First-principles data

formula & space group & case & theory & remark & result \\
\hline
Hf3CoGe2 (hafnium cobalt germanide) & Pnma & (100) slab, thickness t = 10.5 Å & DFT (PBEsol) & - & density of states within about 0.2 eV of the Fermi level 0.686 states/eV per atom \\
Ti2As (titanium arsenide) & Pnma & (001) slab, thickness t = 4.1 Å & r²SCAN+SOC & - & density of states within about 0.2 eV of the Fermi level 1.234 states/eV per atom \\
Y5P4S (100) surface & I4/m & thickness t = 8.8 Å & DFT (PBEsol) & - & density of states within about 0.2 eV of the Fermi level 0.241 states/eV per atom \\
Fe8Pt intermetallic & I4/mmm & (100) slab, thickness t = 17.1 Å & hybrid DFT (HSE06) & - & density of states within about 0.2 eV of the Fermi level 0.354 states/eV per atom; spin polarisation near the Fermi level -42.22 %; largest spin moment on one atom 3.339 μB \\
Ni3ZnAl2 intermetallic & P4/mmm & - & hybrid DFT (HSE06) & - & density of states within about 0.2 eV of the Fermi level 0.335 states/eV per atom \\
Hf3Co2Cu intermetallic & P4/mmm & - & DFT (r2SCAN) & - & density of states within about 0.2 eV of the Fermi level 0.797 states/eV per atom \\
YCo4Sn6 intermetallic & I-42m & (001) slab, thickness t = 13.9 Å & DFT-LDA & - & density of states within about 0.2 eV of the Fermi level 0.649 states/eV per atom \\
SrZnGa intermetallic & P63/mmc & (11-20) slab, thickness t = 9.1 Å & HISS+SOC & doubtful & density of states within about 0.2 eV of the Fermi level 0.693 states/eV per atom \\